We ran LAK on hexagonal ordered Sn0.25Ge0.75 [P-6m2] (remark: doubtful: it includes the strain energy of another functional's geometry) and found that its heat of formation is 0.08 eV atom⁻¹. We ran PET-OMat-S (machine-learned potential) on hexagonal NbCo6Ge3Si3 [P6mm] and found that its heat of formation is -0.36 eV atom⁻¹. When orthorhombic ordered Ga1.5Al0.5NSb [Pmm2] is calculated with PBE, the heat of formation is -0.02 eV atom⁻¹. We ran WC on ScInN2 [P4/nmm] (remark: doubtful: it includes the strain energy of another functional's geometry) and found that its heat of formation is -0.94 eV atom⁻¹.